Ce₂Cr₂Si₂C (space group C2/m, No. 12) by r²SCAN => ρλ along the worst axis 67.5 ×10⁻¹⁶ Ω m²
CsSbF₆ (space group R-3m, No. 166) by HSE => theoretical E_g^dir 7.74 eV, bandgap calculated with spin–orbit coupling (SOC) 7.74 eV, theoretical smallest direct gap including spin–orbit coupling (SOC) 7.74 eV
Sr₂Ga₃Al₄Si (space group P-4m2, No. 115) by r²SCAN => L* 81, CIE a* 0.00, colour coordinate b* -3, CIELAB chroma C* 3
Li₂UMo₂O₁₀ (space group P-1, No. 2) by r²SCAN => modulus of elasticity in shear 16.1 GPa, modulus of elasticity 39.2 GPa, Poisson's ratio ν 0.22, ρ_calc 4.40 g/cm^3, bulk modulus under hydrostatic loading 20.2 GPa, universal elastic anisotropy (A_U) 1.4
Y2Co3ZnGe4 (space group P-4m2) by r²SCAN => cell volume per atom 16.2 Å3/atom
Sr₂LaOsO₆ (space group P2₁/c, No. 14) by r2SCAN shifted to the HSE06 gap => refractive index extrapolated to infinite wavelength 2.13, optical dielectric constant 4.52, index of refraction n for 589 nm light 2.23, long-wavelength Δn 0.024, birefringence value (Δn) at λ = 589 nm 0.057, direct absorption edge (α = 1 μm⁻¹) 2.85 eV
RbLaSeS (space group R3m, No. 160) by r2SCAN+rVV10 => mean Rb Bader volume 28.9 Å3, mean La Bader volume 22.1 Å3, mean Se Bader volume 40.4 Å3, mean S Bader volume 36.5 Å3
Li₂O₂ (space group R3m, No. 160) by r²SCAN => m_e* 0.90 mₑ